Simulation summary

Within PET-OMat-S (machine-learned potential), lithium gallium telluride (space group R3m) (on the lattice of LiInTe2) is found to have a softest optical mode frequency at q = 0 (negative if unstable) of 38.78 cm-1.